AgAlTe₂ (Pmn2₁), -0.8% isotropic strain within the (100) plane by r2SCAN meta-GGA -> lattice constant a 4.463 Å, lattice constant b 8.848 Å, lattice constant c 6.239 Å, density 5.258 g/cm³, mean distance to the nearest neighbour 2.607 Å, shortest distance from Al to its first shell of neighbours 2.512 Å
B₂NP (P3m1), at 16 GPa by HSE06 hybrid DFT -> lattice constant a 2.811 Å, lattice constant c 4.763 Å, density 3.394 g/cm³, mean distance to the nearest neighbour 1.656 Å, shortest distance from N to its first shell of neighbours 1.564 Å, longest distance from N to its first shell of neighbours 1.689 Å
Ca₂AsPS₆ (R3), +0.5% isotropic strain within the (0001) plane by HSE06+D3 -> lattice constant a 6.600 Å, lattice constant c 20.11 Å, density 2.485 g/cm³, mean distance to the nearest neighbour 2.240 Å, shortest distance from Ca to its first shell of neighbours 2.838 Å, longest distance from Ca to its first shell of neighbours 2.912 Å
RuPt (P4/nmm) by DFT (PBEsol) -> lattice constant a 2.700 Å, lattice constant c 7.777 Å, density 17.36 g/cm³, mean distance to the nearest neighbour 2.643 Å
fluorite-type CoSi₂ (Fm3̄m) by r2SCAN meta-GGA -> lattice constant a 5.315 Å, density 5.092 g/cm³, mean distance to the nearest neighbour 2.301 Å, shortest distance from Co to its first shell of neighbours 2.301 Å, longest distance from Co to its first shell of neighbours 2.301 Å [measured: a = 5.376 Å (fluorite type), density 4.9 g/cm³ (300 K)]
BaRhO6I (P312) by r2SCAN meta-GGA -> lattice constant a 5.235 Å, lattice constant c 5.804 Å, density 5.584 g/cm³, mean distance to the nearest neighbour 2.011 Å, shortest distance from I to its first shell of neighbours 1.913 Å, longest distance from I to its first shell of neighbours 1.913 Å
ScAg₂Sb (P4/mmm) by DFT (PBEsol) -> lattice constant a 4.083 Å, lattice constant c 4.659 Å, density 8.178 g/cm³, mean distance to the nearest neighbour 2.887 Å
SbSeCl (C2/m) by HSE06+D3 -> lattice constant a 12.71 Å, lattice constant b 3.942 Å, lattice constant c 8.604 Å, density 4.633 g/cm³, mean distance to the nearest neighbour 2.666 Å, β of the conventional cell 128.3 °